crystal  system  method  remark  lowest principal static dielectric constant  second-largest eigenvalue of the total (electronic + ionic) dielectric tensor  largest eigenvalue of the static dielectric tensor
perovskite SrTiO3 with 6 Ca for Sr and 6 Zr for Ti in 8 formula units  one quasi-random cell, stress-free, space group P1, pseudocubic axes a ≤ b ≤ c, single domain at 0 K and fixed strain  r2SCAN+rVV10 with PBEsol's Born charges and ε∞  this method missed its lab check; the perovskite cell's tilts and polarity may come from its cation order; the cell is polar, so this may be a frozen ferroelectric's response; omits the quantum motion that keeps real SrTiO3 non-polar  29.9  43.0  65.9
Sr4Ti3O10:Hf (Ruddlesden-Popper structure, 2 Hf in place of Ti per 2 f.u.)  most stable ordering found, relaxed to zero stress, space group P21/c, a ≤ b in the undistorted Ruddlesden-Popper cell, single domain at 0 K, clamped lattice  LDA  the same calculation in r2SCAN+rVV10 missed its lab check; the Ruddlesden-Popper cell can't hold tilts that may lower it; functionals disagree over twofold along one direction  25.6  146  153
BaTiO3 in the perovskite structure with 1 Sr and 1 Hf substituting for Ba and Ti, respectively, per 8 f.u.  one SQS supercell relaxed to zero stress, R3m symmetry, apc ≤ bpc ≤ cpc, monodomain, fixed-strain response at T = 0 K  r2SCAN+rVV10 with PBEsol's Born charges and ε∞  this method missed its lab check; the cell is polar, so this may be a frozen ferroelectric's response  31.3  50.0  50.0
perovskite-phase SrTiO3 with Ba occupying 4 of the Sr sites in 8 formula units  one quasi-random cell, (111) film clamped to the lattice of SrRuO3, space group Cc, pseudocubic axes a ≤ b ≤ c, single domain at 0 K and fixed strain  GGA-PBEsol  the same calculation in r2SCAN+rVV10 missed its lab check; functionals disagree over twofold along one direction; for one orientation of the dopants; the cell is polar, so this may be a frozen ferroelectric's response; omits the quantum motion that keeps real SrTiO3 non-polar  89.8  149  149
Ca-alloyed rock-salt BaO containing 2 Ca in place of Ba per 16 formula units  one quasi-random cell, stress-free, space group Fmm2, pseudocubic axes a ≤ b ≤ c, single domain at 0 K and fixed strain  LDA  the same calculation in r2SCAN+rVV10 missed its lab check; a very soft mode makes the permittivity uncertain along one axis; functionals disagree on whether it's polar; the cell is polar, so this may be a frozen ferroelectric's response  35.9  180  182
BaTiO3 in the perovskite structure with 1 Nb and 1 N substituting for Ti and O, respectively, per 8 f.u.  most stable arrangement identified, unstressed, Cm (No. 8), pseudo-cubic frame a ≤ b ≤ c, mechanically clamped monodomain at 0 K  LDA  the same calculation in r2SCAN+rVV10 missed its lab check; the cell is polar, so this may be a frozen ferroelectric's response  36.7  79.0  103
perovskite-phase NaTaO3  (110) film, 0% epitaxial strain, P-1 phase, pseudocubic a ≤ b, monodomain, at constant strain and T = 0 K  LDA  the same calculation in r2SCAN+rVV10 missed its lab check; the soft mode is very sensitive to the pseudopotentials  98.6  113  127
rutile (101) TiO2/ZrO2 SL  1 and 3 cation planes in turn, stress-free, space group Pc, the ideal rutile cell's axes, single domain at 0 K and fixed strain  LDA  the same calculation in r2SCAN+rVV10 missed its lab check; the cell is polar, so this may be a frozen ferroelectric's response; undoped rutile TiO2 comes out much too soft  37.1  41.4  46.1
perovskite LaLuO3  (110) film at -2% biaxial strain, space group Pnma, pseudocubic axes a ≤ b, single domain at 0 K and fixed strain  LDA  not checked against measurements  24.7  27.6  30.0